Calculated properties

Cd3SeTe2 (I-4m2) (+1.6% biaxial strain in the (001) plane) was studied in bond-order (force field), where its strain energy E_s equals 2.703 meV atom⁻¹ and its half-trace of the in-plane stress tensor (compression negative) equals 0.844 GPa.
Zn10SSe8Te (Cm) (-1% biaxial strain in the (001) plane) was studied in PET-MAD-S 1.6 (machine-learned potential), where its strain energy E_s equals 1.722 meV atom⁻¹ and its half-trace of the in-plane stress tensor (compression negative) equals -1.211 GPa.
HgZnSTe (Pmm2) (+1.6% biaxial strain in (001), no Poisson relaxation) was studied in Stillinger-Weber (force field), where its strain energy E_s equals 5.987 meV atom⁻¹ and its half-trace of the in-plane stress tensor (compression negative) equals 2.177 GPa.
thallium bismuth selenide (TlBiSe2) (R-3m) (under biaxial strain of +2.4% in the (0001) plane) was studied in DFT (PBEsol), where its strain energy E_s equals 6.521 meV atom⁻¹ and its half-trace of the in-plane stress tensor (compression negative) equals 1.490 GPa.
Within MACE-MPA-0 (machine-learned potential), Na2PO8Cl (P3) (under uniaxial strain of +3% in the [0001] direction, other dimensions fixed) is found to have a strain energy E_s of 2.338 meV atom⁻¹ and a uniaxial stress σ (positive in tension) of 0.967 GPa.
Within Stillinger-Weber (force field), a 2D form of ordered W0.5Mo0.5Se2 (uniaxial ε = +2.25% along the shortest lattice translation) is found to have a strain energy E_s of 5.482 meV atom⁻¹ and an in-plane uniaxial stress (+ tensile, − compressive) of 2.466 N/m.
SnSSe (P3m1) (under biaxial strain of +0.8% in the (0001) plane) was studied in SevenNet-0+D3(BJ) (machine-learned potential), where its strain energy E_s equals 1.000 meV atom⁻¹ and its half-trace of the in-plane stress tensor (compression negative) equals 0.848 GPa.
InGaO3 (P6_3/mmc) (under biaxial strain of +1.6% in the (0001) plane) was studied in PET-MAD-S 1.6 (machine-learned potential), where its strain energy E_s equals 5.518 meV atom⁻¹ and its half-trace of the in-plane stress tensor (compression negative) equals 4.643 GPa.